Calculated properties

Q: What does BLYP give for LaIr2PdAl4 (R-3m) (remark: doubtful: it includes the strain energy of another functional's geometry)?
A: The formation energy from the elements is -0.84 eV per atom.

Q: What does DFT (LDA) give for orthorhombic Ir5V2Nb (Amm2, orthorhombic) (remark: doubtful: it includes the strain energy of another functional's geometry)?
A: The formation energy from the elements is -0.51 eV per atom.